Computed values

KRbLaYTe4 (space group P2/m), +1.6% (001) biaxial strain
functional: PBEsol
strain energy Es: 3.057 meV/atom
avg. in-plane stress (+ = tension): 0.814 GPa

ordered Sr0.25Ca0.75Ge (space group Cm)
functional: OFR2
computed band gap: 0.00 eV

ScNbMn2 (space group P4/mmm)
functional: r2SCAN
density of electronic states g(E) within roughly 0.2 eV on either side of the Fermi level: 1.197 states/eV per atom
average Fermi velocity: 2.597 10⁵ m/s
spin polarization ratio near the Fermi energy: -37.65 %
largest local spin magnetic moment μ_spin: 3.397 μB

In3Al4P4Sb3 (space group R3m)
functional: PET-OMat-S (machine-learned potential)
volume: 26.7 A^3/atom